Computed values

Within r2SCAN, Pt7AlSn2 (space group I4/mmm) is found to have a plasma frequency of 5.07 eV, a rms Fermi velocity of 5.97 ×10⁵ m/s, a resistivity times mean free path of 12.9 ×10⁻¹⁶ Ω m², a lowest plasma frequency of 4.32 eV, a highest plasma frequency of 5.40 eV and a resistivity times mean free path along best axis of 11.5 ×10⁻¹⁶ Ω m².